DFT results

Compound; Symmetry; Functional; Result
La4SbP2Se; P2/m, monoclinic; r2SCAN+rVV10; states at the Fermi level 0.28 per eV per atom
Y4GaCBi; Cmcm; r²SCAN; "mean Bader basin volume (Y) 17.6 Å³; mean Bader basin volume (Ga) 43.6 Å³; mean Bader basin volume (C) 18.3 Å³; mean Bader basin volume (Bi) 46.9 Å³"